Relaxed structures from a DFT study of the reaction O-H* + ZnEt2 → O-ZnEt* + C2H6 (first ligand exchange) on hydroxylated monoclinic HfO2(-111), with 2.3 terminal OH, 2.3 bridging OH and 2.3 H2O per nm²

They can include metastable forms and reference structures, such as a clean host or a free molecule. Learned potentials proposed many of the starting structures, and made any amorphous part.

A slab (C4H34Hf36O84Zn), relaxed in r2SCAN+rVV10 with the first 54 atoms held:
159
Lattice="11.8704 0 0 -4.9449 11.0328 0 0 0 27.5" pbc="T T F"
H 5.781 0.335 6.001
H 0.175 4.016 6.001
H 6.436 7.677 6
H 2.74 1.61 6.149
H 3.403 8.965 6.148
O 3.085 2.509 6.249
H 2.27 3.106 6.204
H 9.008 5.277 6.155
H 8.532 6.772 6.205
O 3.746 9.864 6.249
H 2.931 10.46 6.204
O -2.521 6.178 6.25
O 6.57 0.337 6.549
O 7.226 7.679 6.548
O 0.965 4.016 6.55
H 7.351 2.435 6.778
H 1.745 6.111 6.779
H -3.86 9.795 6.774
O 7.866 3.129 7.224
O 2.26 6.805 7.224
O -3.345 10.486 7.223
O 10.631 0.476 7.784
O 5.025 4.154 7.785
O -0.58 7.831 7.784
O 4.208 0.469 7.934
O -1.397 4.146 7.936
O 4.867 7.824 7.935
Hf 9.511 2.274 8.338
Hf 3.906 5.952 8.338
Hf -1.699 9.63 8.337
Hf 3.778 2.548 8.42
Hf -1.828 6.225 8.42
Hf 4.438 9.903 8.42
O 8.237 0.675 8.486
O 2.632 4.353 8.487
O -2.974 8.031 8.483
Hf 6.253 0.118 8.597
O 1.75 1.951 8.561
Hf 0.649 3.796 8.598
O 8.016 5.628 8.565
Hf 6.913 7.473 8.598
O 2.41 9.307 8.561
Hf 0.501 0.396 8.899
Hf 6.766 4.074 8.9
Hf 1.161 7.751 8.899
O 5.815 2.093 9.198
O 0.21 5.771 9.199
O 6.476 9.449 9.198
O -0.583 2.231 9.48
O 5.682 5.909 9.48
O 0.077 9.586 9.479
O 8.479 3.11 9.806
O 2.873 6.789 9.806
O -2.731 10.466 9.805
O 3.742 2.861 10.462
O -1.857 6.547 10.457
O 4.408 10.218 10.452
O 6.621 0.177 10.842
O 1.021 3.845 10.84
O 7.285 7.52 10.839
O 0.204 0.296 11.022
O 6.47 3.973 11.024
O 0.86 7.648 11.027
Hf 5.452 2 11.359
Hf -0.137 5.673 11.358
Hf 6.128 9.349 11.355
O -1.405 4.089 11.542
O 4.199 0.412 11.569
Hf -0.266 2.301 11.611
Hf 5.997 5.979 11.623
O 4.862 7.771 11.569
Hf 0.395 9.658 11.635
O 9.652 1.69 11.847
Hf 8.517 3.506 11.8
O 4.047 5.363 11.834
Hf 2.903 7.171 11.806
Hf -2.696 10.844 11.812
O -1.55 9.033 11.859
Hf 8.398 0.097 12.026
Hf -2.815 7.449 12.041
Hf 2.792 3.783 12.055
O 1.763 1.814 12.384
O 8.027 5.495 12.387
O 2.432 9.173 12.374
O 7.235 1.953 12.588
O 1.634 5.617 12.576
O -3.969 9.298 12.565
O 5.154 10.242 12.932
O 4.504 2.89 12.953
O -1.135 6.502 12.955
O -0.221 2.757 13.622
O 6.032 6.38 13.633
O 0.441 10.095 13.64
O 8.861 3.582 13.921
O 3.269 7.251 13.926
O -2.342 10.942 13.951
O 8.044 0.016 14.177
O 2.433 3.702 14.211
O -3.173 7.371 14.195
Hf 1.478 1.721 14.493
Hf 7.761 5.41 14.517
Hf 2.153 9.06 14.501
O 0.85 7.514 14.592
O 0.213 0.162 14.699
Hf 7.605 1.997 14.723
O 6.513 3.838 14.805
Hf 2.02 5.707 14.794
Hf -3.599 9.355 14.784
O 5.65 1.421 15.016
Hf 4.5 3.273 15.002
Hf -1.11 6.931 14.979
O 6.293 8.793 14.973
Hf 5.134 10.599 14.961
Hf -1.261 3.533 15.113
O 0.086 5.107 15.148
Hf 5.001 7.207 15.122
Hf -0.595 10.875 15.156
O 4.068 5.288 15.441
O -1.559 8.978 15.411
O 9.581 1.669 15.468
O -2.373 5.313 15.634
O 3.898 9.017 15.62
O 3.193 1.656 15.652
O 0.295 2.486 16.193
O 6.664 6.329 16.199
O 1.062 9.885 16.163
O 2.033 6.457 16.732
H 7.187 6.985 16.681
O -3.852 9.362 16.842
H 1.552 10.368 16.836
O 7.293 2 16.926
H 0.821 2.937 16.87
H 11.153 0.671 17.097
H 6.384 2.477 17.14
O 5.055 3.104 17.115
H 0.595 6.84 17.104
O -0.376 7.166 17.097
O 5.878 10.79 17.092
H -0.297 8.126 17.202
H 6.712 10.216 17.158
H 2.609 6.056 17.388
H -3.077 9.407 17.408
H 7.983 2.243 17.548
H 5.091 3.987 17.499
H -1.065 10.311 17.497
H 1.902 4.018 17.627
Zn 3.386 1.896 17.848
C 3.984 0.043 18.29
H 5.051 0.016 18.545
C 2.216 3.379 18.47
H 1.289 3.004 18.922
H 3.816 4.758 19.073
H -2.852 10.573 19.29
C 2.905 4.306 19.483
C -1.776 10.55 19.488
H 2.264 5.132 19.813
H -1.515 9.525 19.774
H 3.328 0.148 20.366
H 3.213 3.762 20.379

A slab (C4H34Hf36O84Zn), relaxed in r2SCAN+rVV10 with the first 54 atoms held:
159
Lattice="11.8704 0 0 -4.9449 11.0328 0 0 0 27.5" pbc="T T F"
H 5.781 0.335 6.001
H 0.175 4.016 6.001
H 6.436 7.677 6
H 2.74 1.61 6.149
H 3.403 8.965 6.148
O 3.085 2.509 6.249
H 2.27 3.106 6.204
H 9.008 5.277 6.155
H 8.532 6.772 6.205
O 3.746 9.864 6.249
H 2.931 10.46 6.204
O -2.521 6.178 6.25
O 6.57 0.337 6.549
O 7.226 7.679 6.548
O 0.965 4.016 6.55
H 7.351 2.435 6.778
H 1.745 6.111 6.779
H -3.86 9.795 6.774
O 7.866 3.129 7.224
O 2.26 6.805 7.224
O -3.345 10.486 7.223
O 10.631 0.476 7.784
O 5.025 4.154 7.785
O -0.58 7.831 7.784
O 4.208 0.469 7.934
O -1.397 4.146 7.936
O 4.867 7.824 7.935
Hf 9.511 2.274 8.338
Hf 3.906 5.952 8.338
Hf -1.699 9.63 8.337
Hf 3.778 2.548 8.42
Hf -1.828 6.225 8.42
Hf 4.438 9.903 8.42
O 8.237 0.675 8.486
O 2.632 4.353 8.487
O -2.974 8.031 8.483
Hf 6.253 0.118 8.597
O 1.75 1.951 8.561
Hf 0.649 3.796 8.598
O 8.016 5.628 8.565
Hf 6.913 7.473 8.598
O 2.41 9.307 8.561
Hf 0.501 0.396 8.899
Hf 6.766 4.074 8.9
Hf 1.161 7.751 8.899
O 5.815 2.093 9.198
O 0.21 5.771 9.199
O 6.476 9.449 9.198
O -0.583 2.231 9.48
O 5.682 5.909 9.48
O 0.077 9.586 9.479
O 8.479 3.11 9.806
O 2.873 6.789 9.806
O -2.731 10.466 9.805
O 3.744 2.861 10.457
O -1.857 6.549 10.458
O 4.407 10.222 10.455
O 6.623 0.169 10.837
O 1.017 3.847 10.834
O 7.286 7.52 10.841
O 0.204 0.295 11.021
O 6.469 3.973 11.023
O 0.862 7.65 11.026
Hf 5.465 1.993 11.35
Hf -0.142 5.673 11.357
Hf 6.126 9.352 11.356
O -1.408 4.088 11.547
O 4.202 0.413 11.569
Hf -0.269 2.301 11.609
Hf 5.999 5.98 11.623
O 4.863 7.77 11.565
Hf 0.397 9.656 11.635
Hf 8.51 3.495 11.808
O 4.048 5.363 11.834
Hf 2.904 7.173 11.805
Hf -2.694 10.844 11.81
O 9.656 1.687 11.851
O -1.549 9.034 11.861
Hf 8.393 0.103 12.037
Hf 2.784 3.788 12.035
Hf -2.816 7.45 12.044
O 1.765 1.814 12.375
O 8.029 5.49 12.39
O 2.434 9.173 12.379
O 7.232 1.947 12.575
O 1.632 5.62 12.57
O -3.966 9.301 12.567
O 4.5 2.892 12.937
O 5.153 10.236 12.937
O -1.132 6.505 12.954
O -0.208 2.766 13.616
O 6.038 6.389 13.634
O 0.445 10.095 13.64
O 8.857 3.574 13.936
O 3.277 7.245 13.927
O -2.331 10.954 13.955
O 8.046 0.021 14.19
O 2.439 3.704 14.189
O -3.172 7.37 14.199
Hf 1.478 1.725 14.483
Hf 7.765 5.404 14.517
Hf 2.161 9.062 14.505
O 0.858 7.516 14.595
O 0.221 0.163 14.684
Hf 7.617 1.995 14.788
O 6.498 3.843 14.782
Hf 2.025 5.706 14.787
Hf -3.591 9.358 14.787
Hf 4.5 3.269 14.941
O 5.629 1.432 15.006
Hf -1.105 6.93 14.977
O 6.309 8.787 14.998
Hf 5.143 10.602 14.963
Hf -1.254 3.532 15.112
O 0.095 5.108 15.144
Hf 5.007 7.206 15.125
Hf -0.588 10.874 15.153
O 9.645 1.653 15.438
O 4.071 5.271 15.449
O -1.549 8.974 15.405
O -2.365 5.315 15.629
O 3.906 9.011 15.618
O 3.192 1.683 15.669
O 0.327 2.502 16.188
O 6.657 6.304 16.209
O 1.071 9.897 16.165
O 2.039 6.453 16.729
H 7.186 6.946 16.702
H 0.878 2.959 16.84
O -3.812 9.44 16.844
H 1.569 10.407 16.814
O 7.358 2.03 16.862
H 11.131 0.686 17.105
H 0.601 6.831 17.101
O -0.372 7.152 17.098
O 5.884 10.796 17.095
H 6.096 2.688 17.159
O 5.142 3.131 17.154
H -0.299 8.11 17.216
H 6.736 10.247 17.162
H 8.126 2.055 17.438
H 2.612 6.038 17.378
H -3.028 9.485 17.397
H 5.246 4.034 17.48
H -0.949 10.215 17.504
H 1.952 4.059 17.735
Zn 3.22 1.765 17.817
C -1.031 10.992 18.283
H 6.03 0.497 18.513
C 2.258 3.344 18.517
H -1.821 10.585 18.931
H 0.275 2.51 18.956
C 5.229 0.004 19.073
H 3.025 3.9 19.075
H 0.644 10.045 19.369
C 1.075 3.067 19.454
H 0.626 3.982 19.856
H 5.104 0.586 19.989
H 1.386 2.457 20.305

A slab (C4H34Hf36O84Zn), relaxed in r2SCAN+rVV10 with the first 54 atoms held:
159
Lattice="11.8704 0 0 -4.9449 11.0328 0 0 0 27.5" pbc="T T F"
H 5.781 0.335 6.001
H 0.175 4.016 6.001
H 6.436 7.677 6
H 2.74 1.61 6.149
H 3.403 8.965 6.148
O 3.085 2.509 6.249
H 2.27 3.106 6.204
H 9.008 5.277 6.155
H 8.532 6.772 6.205
O 3.746 9.864 6.249
H 2.931 10.46 6.204
O -2.521 6.178 6.25
O 6.57 0.337 6.549
O 7.226 7.679 6.548
O 0.965 4.016 6.55
H 7.351 2.435 6.778
H 1.745 6.111 6.779
H -3.86 9.795 6.774
O 7.866 3.129 7.224
O 2.26 6.805 7.224
O -3.345 10.486 7.223
O 10.631 0.476 7.784
O 5.025 4.154 7.785
O -0.58 7.831 7.784
O 4.208 0.469 7.934
O -1.397 4.146 7.936
O 4.867 7.824 7.935
Hf 9.511 2.274 8.338
Hf 3.906 5.952 8.338
Hf -1.699 9.63 8.337
Hf 3.778 2.548 8.42
Hf -1.828 6.225 8.42
Hf 4.438 9.903 8.42
O 8.237 0.675 8.486
O 2.632 4.353 8.487
O -2.974 8.031 8.483
Hf 6.253 0.118 8.597
O 1.75 1.951 8.561
Hf 0.649 3.796 8.598
O 8.016 5.628 8.565
Hf 6.913 7.473 8.598
O 2.41 9.307 8.561
Hf 0.501 0.396 8.899
Hf 6.766 4.074 8.9
Hf 1.161 7.751 8.899
O 5.815 2.093 9.198
O 0.21 5.771 9.199
O 6.476 9.449 9.198
O -0.583 2.231 9.48
O 5.682 5.909 9.48
O 0.077 9.586 9.479
O 8.479 3.11 9.806
O 2.873 6.789 9.806
O -2.731 10.466 9.805
O 4.404 10.21 10.449
O 3.739 2.86 10.463
O -1.854 6.542 10.459
O 6.619 0.166 10.831
O 1.024 3.856 10.846
O 7.277 7.514 10.845
O 0.205 0.298 11.02
O 6.465 3.977 11.027
O 0.864 7.639 11.028
Hf 5.461 1.997 11.355
Hf -0.14 5.672 11.356
Hf 6.126 9.349 11.353
O -1.406 4.09 11.541
O 4.199 0.412 11.572
Hf -0.265 2.305 11.61
O 4.865 7.768 11.601
Hf 0.394 9.648 11.607
Hf 5.991 5.98 11.666
O 9.66 1.692 11.838
Hf 8.508 3.501 11.802
O 4.034 5.361 11.829
Hf 2.916 7.163 11.817
O -1.554 9.027 11.837
Hf -2.7 10.84 11.803
Hf 8.396 0.113 12.015
Hf -2.822 7.449 12.035
Hf 2.792 3.777 12.055
O 1.77 1.81 12.386
O 8.028 5.496 12.383
O 2.442 9.161 12.37
O 7.235 1.95 12.556
O 1.628 5.626 12.616
O -3.977 9.292 12.557
O 4.506 2.906 12.95
O 5.16 10.262 12.919
O -1.12 6.504 12.959
O -0.197 2.789 13.613
O 0.435 10.061 13.6
O 5.991 6.305 13.697
O 8.854 3.562 13.921
O -2.361 10.899 13.922
O 3.281 7.235 13.987
O 8.042 0.024 14.147
O 2.443 3.7 14.213
O -3.163 7.378 14.181
Hf 1.489 1.709 14.495
Hf 7.744 5.38 14.507
Hf 2.149 9.083 14.471
O 0.216 0.163 14.693
O 0.847 7.539 14.653
Hf 7.606 1.979 14.777
Hf 2.005 5.708 14.782
Hf -3.609 9.346 14.782
O 5.625 1.396 14.904
O 6.515 3.793 14.864
Hf 5.13 10.622 14.935
Hf 4.494 3.197 14.989
Hf -1.129 6.932 14.965
O 6.279 8.8 14.957
Hf -1.26 3.528 15.099
Hf -0.605 10.86 15.082
O 0.108 5.122 15.199
Hf 5.016 7.25 15.275
O 9.652 1.664 15.425
O -1.56 8.981 15.456
O 3.204 1.604 15.612
O 4.021 5.217 15.562
O -2.355 5.31 15.603
O 3.867 9.067 15.598
O 6.773 6.289 16.146
O 0.323 2.505 16.198
O 1.052 9.974 16.183
H 1.576 10.683 16.603
O 7.335 1.604 16.821
H 0.854 2.996 16.837
O 2.05 6.48 16.826
H 7.251 6.781 16.82
O -3.858 9.411 16.84
H 2.17 7.431 16.942
H 11.126 0.7 17.075
O 5.123 2.895 17.134
O -0.498 7.116 17.149
O 5.864 10.815 17.086
H 6.027 2.457 17.206
H 0.416 6.717 17.185
H -0.355 8.07 17.23
H 6.708 10.259 17.161
H 8.141 1.592 17.344
H 5.561 8.234 17.278
H -3.074 9.408 17.392
Zn 3.895 5.771 17.584
H 4.988 3.565 17.822
C 4.912 7.55 17.849
H 2.573 2.86 17.906
H 3.273 8.982 17.987
H 1.431 4.174 18.3
H 5.636 7.085 18.533
C 2.276 3.582 18.676
C 3.945 8.431 18.651
C 3.44 4.508 19.04
H 4.472 9.18 19.248
H 3.332 7.839 19.337
H 1.9 3.001 19.526
H 4.249 3.925 19.497
H 3.124 5.185 19.844

A slab (C4H34Hf36O84Zn), relaxed in r2SCAN+rVV10 with the first 54 atoms held:
159
Lattice="11.8704 0 0 -4.9449 11.0328 0 0 0 27.5" pbc="T T F"
H 5.781 0.335 6.001
H 0.175 4.016 6.002
H 6.436 7.677 6
H 2.74 1.61 6.149
H 3.403 8.965 6.148
O 3.085 2.509 6.249
H 2.27 3.106 6.204
H 9.008 5.277 6.155
O -2.521 6.178 6.25
H 8.532 6.772 6.204
O 3.746 9.864 6.249
H 2.93 10.46 6.204
O 6.57 0.337 6.549
O 7.226 7.679 6.548
O 0.964 4.016 6.55
H 7.351 2.435 6.778
H 1.745 6.111 6.779
H -3.86 9.795 6.774
O 7.866 3.129 7.224
O 2.26 6.805 7.224
O -3.345 10.486 7.223
O 10.631 0.476 7.784
O 5.026 4.154 7.785
O -0.58 7.831 7.784
O 4.208 0.469 7.934
O -1.398 4.146 7.936
O 4.867 7.824 7.936
Hf 9.511 2.274 8.338
Hf 3.906 5.952 8.338
Hf -1.699 9.63 8.337
Hf 3.778 2.548 8.42
Hf -1.828 6.225 8.42
Hf 4.438 9.903 8.42
O 8.237 0.675 8.486
O 2.632 4.353 8.487
O -2.974 8.031 8.483
Hf 6.253 0.118 8.598
O 1.75 1.951 8.561
Hf 0.649 3.796 8.598
O 8.016 5.628 8.565
Hf 6.913 7.473 8.598
O 2.41 9.307 8.561
Hf 0.501 0.396 8.9
Hf 6.766 4.074 8.9
Hf 1.161 7.751 8.899
O 5.815 2.093 9.198
O 0.21 5.771 9.199
O 6.476 9.449 9.198
O -0.583 2.231 9.48
O 5.682 5.909 9.48
O 0.077 9.586 9.479
O 8.479 3.11 9.806
O 2.873 6.789 9.806
O -2.731 10.466 9.805
O 3.748 2.868 10.455
O -1.861 6.541 10.457
O 4.409 10.227 10.459
O 6.626 0.166 10.841
O 1.018 3.848 10.837
O 7.283 7.525 10.835
O 0.202 0.294 11.027
O 6.469 3.973 11.022
O 0.863 7.652 11.022
Hf -0.14 5.672 11.35
Hf 5.467 1.997 11.356
Hf 6.123 9.35 11.358
O 4.857 7.765 11.544
O 4.202 0.415 11.562
Hf -0.263 2.301 11.635
O -1.403 4.091 11.567
Hf 5.997 5.979 11.61
Hf 0.393 9.658 11.623
Hf 8.517 3.49 11.81
Hf 2.905 7.175 11.806
O -1.557 9.041 11.837
Hf -2.7 10.851 11.805
O 9.662 1.679 11.864
O 4.051 5.366 11.853
Hf 8.395 0.096 12.045
Hf 2.789 3.78 12.036
Hf -2.821 7.465 12.037
O 1.774 1.818 12.378
O 8.031 5.492 12.377
O 2.423 9.17 12.389
O 7.245 1.946 12.567
O 1.627 5.626 12.573
O -3.972 9.298 12.572
O 4.492 2.878 12.936
O -1.107 6.567 12.938
O 5.131 10.177 12.956
O -0.213 2.744 13.639
O 6.062 6.452 13.615
O 0.434 10.074 13.634
O 3.252 7.256 13.932
O -2.326 10.925 13.926
O 8.88 3.602 13.956
O 8.039 0.019 14.2
O 2.44 3.698 14.187
O -3.166 7.382 14.192
Hf 1.501 1.707 14.505
Hf 7.745 5.405 14.488
Hf 2.16 9.084 14.515
O 0.195 0.162 14.583
O 6.486 3.844 14.678
Hf 7.62 2.006 14.788
Hf 2.013 5.675 14.78
O 0.893 7.523 14.772
Hf -3.579 9.387 14.787
Hf -1.105 6.946 14.941
O 5.652 1.434 15.006
Hf 4.484 3.249 14.961
O 0.028 5.111 15.009
Hf 5.162 10.611 14.977
Hf 5.01 7.212 15.107
Hf -0.598 10.886 15.126
Hf -1.246 3.522 15.15
O 6.365 8.787 15.157
O 9.662 1.623 15.408
O 4.039 5.332 15.427
O -1.533 8.95 15.448
O 3.247 1.66 15.618
O 3.9 8.995 15.628
O 9.461 5.361 15.674
O 0.408 2.538 16.164
O 6.573 6.172 16.193
O 1.049 9.977 16.21
O -3.547 10.176 16.714
H 1.579 10.615 16.707
O 7.406 2.107 16.845
H 0.905 3.035 16.824
H 7.096 6.662 16.841
O 1.766 5.726 16.857
O 5.227 3.459 17.091
H 5.533 4.381 17.089
H 0.518 6.374 17.15
O -0.44 6.821 17.146
H 6.88 10.536 17.093
O 5.904 10.847 17.095
H 10.914 0.773 17.202
H 6.078 2.91 17.162
H 8.191 2.149 17.398
H 2.534 5.753 17.431
H -0.328 7.732 17.449
H -2.969 9.779 17.371
H 10.264 2.935 17.518
H 8.276 7.733 17.524
Zn -2.333 5.508 17.847
C -1.653 3.701 18.312
C 8.523 7.112 18.4
H 0.476 4.201 18.494
H 7.56 6.817 18.837
H 9.438 3.295 18.973
H -1.688 8.415 19.007
C -0.316 3.707 19.065
H 0.036 2.704 19.331
C -2.632 8.025 19.404
H -3.237 8.891 19.695
H -0.407 4.271 19.997
H -2.378 7.491 20.323

A slab (H24Hf36O84), relaxed in r2SCAN+rVV10 with the first 54 atoms held:
144
Lattice="11.8704 0 0 -4.9449 11.0328 0 0 0 27.5" pbc="T T F"
H 5.781 0.335 6.001
H 0.175 4.016 6.002
H 6.436 7.677 6
H 2.74 1.61 6.149
H 3.403 8.965 6.148
O 3.085 2.509 6.249
H 2.27 3.106 6.204
H 9.008 5.277 6.155
H 8.532 6.772 6.204
O 3.746 9.864 6.249
H 2.93 10.46 6.204
O -2.521 6.178 6.25
O 6.57 0.337 6.549
O 7.226 7.679 6.548
O 0.964 4.016 6.55
H 7.351 2.435 6.778
H 1.745 6.111 6.779
H -3.86 9.795 6.774
O 7.866 3.129 7.224
O 2.26 6.805 7.224
O -3.345 10.486 7.223
O 10.631 0.476 7.784
O 5.026 4.154 7.785
O -0.58 7.831 7.784
O 4.208 0.469 7.934
O -1.398 4.146 7.936
O 4.867 7.824 7.936
Hf 9.511 2.274 8.338
Hf 3.906 5.952 8.338
Hf -1.699 9.63 8.337
Hf 3.778 2.548 8.42
Hf -1.828 6.225 8.42
Hf 4.438 9.903 8.42
O 8.237 0.675 8.486
O 2.632 4.353 8.487
O -2.974 8.031 8.483
Hf 6.253 0.118 8.598
O 1.75 1.951 8.561
Hf 0.649 3.796 8.598
O 8.016 5.628 8.565
Hf 6.913 7.473 8.598
O 2.41 9.307 8.561
Hf 0.501 0.396 8.9
Hf 6.766 4.074 8.9
Hf 1.161 7.751 8.899
O 5.815 2.093 9.198
O 0.21 5.771 9.199
O 6.476 9.449 9.198
O -0.583 2.231 9.48
O 5.682 5.909 9.48
O 0.077 9.586 9.479
O 8.479 3.11 9.806
O 2.873 6.789 9.806
O -2.731 10.466 9.805
O 3.745 2.859 10.459
O -1.864 6.532 10.461
O 4.4 10.212 10.462
O 6.623 0.165 10.839
O 1.017 3.84 10.841
O 7.28 7.521 10.837
O 0.204 0.293 11.022
O 6.469 3.97 11.024
O 0.866 7.65 11.022
Hf 5.465 1.992 11.361
Hf -0.143 5.673 11.36
Hf 6.12 9.352 11.359
O 4.202 0.411 11.573
Hf -0.265 2.294 11.62
O -1.4 4.094 11.601
Hf 6.004 5.972 11.618
O 4.862 7.77 11.588
Hf 0.396 9.654 11.614
O 9.647 1.686 11.823
Hf 8.508 3.488 11.81
O 4.048 5.357 11.839
Hf 2.906 7.167 11.807
O -1.558 9.042 11.828
Hf -2.699 10.843 11.81
Hf 2.791 3.771 12.041
Hf -2.818 7.461 12.04
Hf 8.391 0.106 12.05
O 1.769 1.805 12.395
O 8.041 5.488 12.393
O 2.428 9.164 12.396
O 7.236 1.94 12.576
O 1.628 5.619 12.574
O -3.977 9.296 12.573
O -1.085 6.611 12.942
O 5.166 10.271 12.946
O 4.491 2.864 12.95
O -0.241 2.649 13.632
O 6.037 6.374 13.618
O 0.441 10.065 13.622
O 8.85 3.562 13.945
O 3.216 7.237 13.936
O -2.36 10.908 13.941
O 8.028 0.008 14.212
O 2.438 3.681 14.191
O -3.166 7.359 14.188
Hf 1.49 1.704 14.524
Hf 7.747 5.389 14.521
Hf 2.15 9.072 14.525
O 6.462 3.847 14.696
Hf 7.616 2.009 14.813
Hf 1.989 5.648 14.787
Hf -3.604 9.329 14.803
O 0.25 0.142 14.857
O 0.005 5.083 14.881
O 0.901 7.495 14.917
O 6.285 8.771 14.932
Hf 4.48 3.238 14.982
Hf -1.123 6.914 14.969
Hf 5.139 10.582 14.978
O 5.661 1.424 15.052
Hf -1.27 3.501 15.1
Hf 4.993 7.194 15.085
Hf -0.598 10.872 15.104
O 9.668 1.587 15.441
O 4.022 5.323 15.467
O -1.567 8.985 15.468
O 3.228 1.633 15.636
O 3.886 8.976 15.633
O -2.379 5.325 15.651
O 0.388 2.657 16.205
O 6.632 6.316 16.197
O 0.996 9.937 16.199
H 0.913 3.36 16.628
H 7.147 7.012 16.64
H 0.702 9.19 16.735
O 7.554 2.554 16.805
O 1.652 5.358 16.845
O -3.912 9.079 16.857
O 5.194 3.441 17.119
H 6.129 3.028 17.155
H 5.36 4.393 17.185
H 0.39 6.209 17.177
O -0.475 6.758 17.178
H 6.646 10.006 17.2
O 5.836 10.606 17.159
H 11.132 0.469 17.257
H 8.138 2.1 17.416
H 2.437 5.387 17.399
H -3.11 9.111 17.386
H -1.123 6.232 17.658

A slab (C2H28Hf36O84Zn), relaxed in r2SCAN+rVV10 with the first 54 atoms held:
151
Lattice="11.8704 0 0 -4.9449 11.0328 0 0 0 27.5" pbc="T T F"
H 5.781 0.335 6.001
H 0.175 4.016 6.001
H 6.436 7.677 6
H 2.74 1.61 6.149
H 3.403 8.965 6.148
O 3.085 2.509 6.249
H 2.27 3.106 6.204
H 9.008 5.277 6.155
H 8.532 6.772 6.205
O 3.746 9.864 6.249
H 2.931 10.46 6.204
O -2.521 6.178 6.25
O 6.57 0.337 6.549
O 7.226 7.679 6.548
O 0.965 4.016 6.55
H 7.351 2.435 6.778
H 1.745 6.111 6.779
H -3.86 9.795 6.774
O 7.866 3.129 7.224
O 2.26 6.805 7.224
O -3.345 10.486 7.223
O 10.631 0.476 7.784
O 5.025 4.154 7.785
O -0.58 7.831 7.784
O 4.208 0.469 7.934
O -1.397 4.146 7.936
O 4.867 7.824 7.935
Hf 9.511 2.274 8.338
Hf 3.906 5.952 8.338
Hf -1.699 9.63 8.337
Hf 3.778 2.548 8.42
Hf -1.828 6.225 8.42
Hf 4.438 9.903 8.42
O 8.237 0.675 8.486
O 2.632 4.353 8.487
O -2.974 8.031 8.483
Hf 6.253 0.118 8.597
O 1.75 1.951 8.561
Hf 0.649 3.796 8.598
O 8.016 5.628 8.565
Hf 6.913 7.473 8.598
O 2.41 9.307 8.561
Hf 0.501 0.396 8.899
Hf 6.766 4.074 8.9
Hf 1.161 7.751 8.899
O 5.815 2.093 9.198
O 0.21 5.771 9.199
O 6.476 9.449 9.198
O -0.583 2.231 9.48
O 5.682 5.909 9.48
O 0.077 9.586 9.479
O 8.479 3.11 9.806
O 2.873 6.789 9.806
O -2.731 10.466 9.805
O 3.741 2.863 10.458
O -1.856 6.545 10.464
O 4.404 10.216 10.454
O 6.622 0.165 10.834
O 1.018 3.854 10.841
O 7.287 7.515 10.843
O 0.204 0.298 11.022
O 6.469 3.974 11.022
O 0.866 7.646 11.027
Hf 5.462 1.996 11.355
Hf -0.148 5.676 11.372
Hf 6.126 9.35 11.356
O 4.202 0.416 11.577
Hf -0.266 2.306 11.62
O -1.408 4.087 11.555
Hf 6.003 5.977 11.617
O 4.862 7.771 11.579
Hf 0.399 9.651 11.617
Hf 8.511 3.49 11.809
O 4.041 5.368 11.832
Hf 2.905 7.171 11.808
O -1.552 9.035 11.846
Hf -2.701 10.848 11.804
O 9.659 1.685 11.85
Hf 8.392 0.101 12.036
Hf 2.786 3.786 12.04
Hf -2.803 7.447 12.054
O 1.762 1.822 12.38
O 8.037 5.485 12.393
O 2.433 9.164 12.391
O 7.233 1.942 12.565
O 1.624 5.621 12.604
O -3.969 9.294 12.561
O 4.5 2.911 12.938
O 5.156 10.25 12.932
O -1.104 6.521 12.98
O -0.204 2.782 13.634
O 6.037 6.371 13.623
O 0.441 10.057 13.616
O 8.855 3.555 13.936
O 3.245 7.247 13.943
O -2.361 10.945 13.92
O 8.039 0.009 14.185
O 2.436 3.699 14.208
O -3.174 7.374 14.206
Hf 1.5 1.716 14.506
Hf 7.765 5.394 14.513
Hf 2.14 9.073 14.526
O 0.223 0.157 14.725
Hf 7.606 1.985 14.789
O 6.51 3.838 14.817
Hf 2.036 5.685 14.799
O 0.874 7.509 14.781
Hf -3.608 9.358 14.775
O 5.626 1.439 14.924
O 6.284 8.787 14.939
Hf 4.487 3.239 14.965
Hf 5.134 10.593 14.958
Hf -1.275 3.496 15.132
Hf -1.141 6.974 15.05
Hf 5.012 7.208 15.099
Hf -0.602 10.889 15.084
O 0.096 5.091 15.282
O 9.646 1.631 15.432
O 4.067 5.297 15.433
O -1.564 9.032 15.399
O 3.225 1.644 15.639
O -2.371 5.303 15.609
O 3.889 9.002 15.632
O 0.345 2.457 16.191
O 6.652 6.324 16.203
O 1.041 10.016 16.187
H 7.177 7.002 16.659
H 1.563 10.69 16.653
O 7.304 1.798 16.843
O -3.875 9.212 16.83
H 0.781 2.941 16.903
O 2.014 5.976 16.907
H 11.19 0.6 17.123
O 5.191 3.302 17.14
O -0.751 7.074 17.136
O 5.883 10.731 17.104
H 6.002 2.695 17.185
H 5.556 4.196 17.218
H 6.69 10.13 17.176
H 2.808 5.651 17.338
H -0.247 7.876 17.316
H 8.083 1.819 17.407
H -3.076 9.157 17.363
Zn 0.227 5.419 17.527
H 10.026 2.88 17.601
H 9.326 4.367 18.252
C 10.025 3.557 18.47
C -0.437 4.072 18.786
H 0.24 3.227 18.948
H 9.602 2.96 19.287
H -0.463 4.599 19.746
